Computed values

Task: estimate the r2SCAN+rVV10 result for Ti3MoGe2 [P4/mmm].
Answer: density of states within about 0.2 eV of the Fermi energy 0.624 states/eV per atom

Task: estimate the DFT (PBEsol) result for NaCdPS4 [I-4].
Answer: compression modulus 25 GPa

Q: What does r2SCAN meta-GGA give for D022 VNi3 [I4/mmm] (remark: without LO-TO splitting)?
A: The highest optical phonon frequency at Γ is 279 cm⁻¹.

Task: estimate the AM05 result for Al5N4P [Imm2].
Answer: density of states within about 0.4 eV of the Fermi energy 0.079 states/eV per atom

Task: estimate the HISS result for NiIn2 [Fm-3m].
Answer: compression modulus 96 GPa

Task: estimate the HSE06 hybrid DFT result for La2Ni2GeP [P-6m2].
Answer: theoretical E_gap 0.00 eV

Q: What does HSE06 hybrid DFT give for Cu2SiS2Te [Imm2] (at 12 GPa)?
A: The theoretical E_gap is 1.58 eV.

Task: estimate the GAM result for Ca3Cd2As4 [C2/m].
Answer: mean atomic volume 25.7 Å³/atom